Simulation summary

Q: What does scalar-relativistic PBE0 give for the ruthenium–indium neutral-atom pair in isolation (b = 0 trajectory on the lowest electronic state found, as a function of relative translational energy) (remark: not checked against measurements)?
A: The distance of closest approach (at 1 eV) is 2.019 Å, the distance of closest approach (at 3 eV) is 1.910 Å, the distance of closest approach (at 10 eV) is 1.717 Å, the distance of closest approach (at 30 eV) is 1.483 Å, the distance of closest approach (at 100 eV) is 1.200 Å and the distance of closest approach (at 300 eV) is 0.942 Å.

Task: estimate the scalar-relativistic LDA result for an isolated pair of neutral Fe and Sb atoms (lowest electronic state found, head-on collision, by centre-of-mass energy) (remark: not checked against measurements).
Answer: distance of closest approach (at 1000 eV) 0.615 Å and distance of closest approach (at 3000 eV) 0.4412 Å

Task: estimate the scalar-relativistic MP2 result for the hydrogen–xenon neutral-atom pair in isolation (b = 0 trajectory on the lowest electronic state found, as a function of relative translational energy) (remark: not checked against measurements).
Answer: distance of closest approach (at 1000 eV) 0.2114 Å and distance of closest approach (at 3000 eV) 0.1126 Å

Task: estimate the scalar-relativistic Hartree-Fock result for the krypton–cadmium neutral-atom pair in isolation (b = 0 trajectory on the lowest electronic state found, as a function of relative translational energy) (remark: not checked against measurements).
Answer: distance of closest approach (at 1000 eV) 0.672 Å and distance of closest approach (at 3000 eV) 0.4737 Å

Q: What does scalar-relativistic LDA give for the potassium–barium neutral-atom pair in isolation (b = 0 trajectory on the lowest electronic state found, as a function of relative translational energy) (remark: not checked against measurements)?
A: The distance of closest approach (at 1000 eV) is 0.604 Å and the distance of closest approach (at 3000 eV) is 0.4148 Å.

Task: estimate the scalar-relativistic ωB97M-V result for an isolated pair of neutral Mn and Co atoms (lowest electronic state found, head-on collision, by centre-of-mass energy) (remark: not checked against measurements).
Answer: distance of closest approach (at 1000 eV) 0.515 Å and distance of closest approach (at 3000 eV) 0.3598 Å

Task: estimate the scalar-relativistic ωB97M-V result for the carbon–indium neutral-atom pair in isolation (b = 0 trajectory on the lowest electronic state found, as a function of relative translational energy) (remark: not checked against measurements).
Answer: distance of closest approach (at 1000 eV) 0.4216 Å and distance of closest approach (at 3000 eV) 0.2694 Å

Task: estimate the scalar-relativistic ωB97M-V result for the neon–lutetium neutral-atom pair in isolation (b = 0 trajectory on the lowest electronic state found, as a function of relative translational energy) (remark: not checked against measurements).
Answer: distance of closest approach (at 1 eV) 2.078 Å, distance of closest approach (at 3 eV) 1.764 Å, distance of closest approach (at 10 eV) 1.477 Å, distance of closest approach (at 30 eV) 1.220 Å, distance of closest approach (at 100 eV) 0.936 Å and distance of closest approach (at 300 eV) 0.711 Å